DFT results

HSE06 hybrid DFT run on an O dangling bond (backed by one Si) with F in place of the O near the interface of SiO2 on the polar faces of 4H-SiC, 3.3 Å into the amorphous SiO2 from interface 1, the Si face, (0001), of 4H-SiC against SiO2 (remark: one site in one model) finished: total spin magnetisation in charge state 0 = 0.00 μ_B, shortest bond distance from the F atom, to a neighbouring Si, charge state 0 = 1.568 Å, IAO-based partial atomic charge on F at total charge 0 = -0.53 e
HSE06 hybrid DFT run on an N vacancy near the interface of Si3N4 on the polar faces of Al0.25Ga0.75N, 3.7 Å into the amorphous Si3N4 from interface 2, the N face, (000-1), of Al0.25Ga0.75N against Si3N4, at a site bonded to 3 Si (remark: one site in one model) finished: total spin magnetisation in charge state -1 = 0.00 μ_B, shortest Si-Si distance across the vacancy in charge state -1 = 2.25 Å
HSE06 hybrid DFT run on Ta on Mo's site beside O on S's site in free-standing monolayer 2H-MoS2 (remark: the spin is unsure; such sites, shapes and spins missed their lab check) finished: net spin magnetic moment (q = +1) = 2 μ_B
HSE06 hybrid DFT run on F-decorated O vacancy near the interface of amorphous SiO2 on amorphous InGaZnO4 (interface model 2), within non-crystalline InGaZnO4, 2.1 Å from interface no. 2 (remark: one site in one model) finished: total spin magnetisation in charge state +1 = 0.00 μ_B, shortest bond distance from the F atom, to a neighbouring In, charge state +1 = 2.251 Å, IAO-based partial atomic charge on F at total charge +1 = -0.60 e
HSE06 hybrid DFT run on interstitial H near the interface of HfO2/SiO2 on Si(110), 5.2 Å into the amorphous HfO2 from interface 3, the second interface of SiO2 with HfO2, bonded to 1 O at charge +1, bonded to 2 Hf at charge -1 (remark: one site in one model; its depth differs with its charge) finished: total spin magnetisation in charge state -1 = 0.00 μ_B, shortest bond distance from the H atom, to a neighbouring Hf, charge state -1 = 2.038 Å, IAO-based partial atomic charge on H at total charge -1 = -0.35 e
HSE06 hybrid DFT run on O vacancy with 2 added F atoms near the amorphous Al2O3/amorphous InGaZnO4 interface, within non-crystalline InGaZnO4, 1.6 Å from interface no. 2 (remark: one site in one model) finished: total spin magnetisation in charge state 0 = 0.00 μ_B
HSE06 hybrid DFT run on regular Si atom (as a self-trapping site) near the interface of Si4O5N2 on Si(001), 0.6 Å from interface 1 in a-Si4O5N2, coordinated by 1 N and 3 O (remark: one site in one model) finished: total spin magnetisation in charge state 0 = 0.00 μ_B
HSE06 hybrid DFT run on Si DB (back bonds: 2 Si, 1 O) + H near the SiO2/Si(001) interface, at a depth of 1.3 Å in the Si from interface 1 (remark: one site in one model) finished: total spin magnetisation in charge state 0 = 0.00 μ_B